DFT results

Calculations on Mg₂Al₂S₂Se₃ (P-3m1, #164) with PET-MAD-S 1.6+D3(BJ) (machine-learned potential) yield a compression modulus of 43 GPa.